Calculated properties

Formula & System & Method & Remark & Bader charge of Al (ground state) [e] & Bader charge of Al (with the core hole, counting its charge) [e] \\
\hline
Al$_{2}$O$_{3}$(0001) (α phase, clean surface) & surface Al atom (bonded to 3 O, and to C of the adsorbate; 0.5 Å above the adsorbate-free surface's top heavy atom) beside reacted ZrCp(NMe2)3 (split into C6H18N3Zr (on Al and O) and C5H5 (on Al)), coverage 0.73 per nm² & r2SCAN on r2SCAN+rVV10 geometries & other products may be lower & 2.45 & 2.77 \\